DFT results

Crystal; Symmetry; Functional; Result
tetragonal Sr2Au4Al3Ge; #115; DFT (r2SCAN); "electrons per atom (filled shells, Au 5d) 9.6; band centre from the Fermi level (filled shells, Au 5d) -5.39 eV; electrons per atom (filled shells, Al 3p) 2.5; band centre from the Fermi level (filled shells, Al 3p) -3.08 eV; electrons per atom (filled shells, Ge 4s) 1.6; band centre from the Fermi level (filled shells, Ge 4s) -8.61 eV"
tetragonal Sr2PdZn3Ge4; #115; DFT (r2SCAN); "field gradient Vzz (Sr) -1.36 ×10²¹ V/m²; field gradient's asymmetry (Sr) 0.32; quadrupole coupling size (Sr) 10.0 MHz; highest NQR line (Sr) 1.66 MHz; field gradient Vzz (Pd) 0.41 ×10²¹ V/m²; field gradient's asymmetry (Pd) 0.00"